Computed values

When hexagonal GaNaP2Sn [P6_3mc] (temperature: 300) is calculated with Boltzmann equation in PET-MAD, on a structure that the potential relaxed and DFT didn't, the mean lattice thermal conductivity at 300 K by the Boltzmann equation in a learned potential is 5.95 W/(m K), the lattice thermal conductivity in its best direction at 300 K by the Boltzmann equation in a learned potential is 8.14 W/(m K), the lattice thermal conductivity in its worst direction at 300 K by the Boltzmann equation in a learned potential is 1.58 W/(m K), the ratio of the best direction's lattice thermal conductivity to the worst's at 300 K by the Boltzmann equation in a learned potential is 5.16, the mean lattice thermal conductivity with one isotope of each element at 300 K by the Boltzmann equation in a learned potential is 6.21 W/(m K) and the mean width of the phonons, as a share of their frequency, at 300 K by the Boltzmann equation in a learned potential is 1.70 %.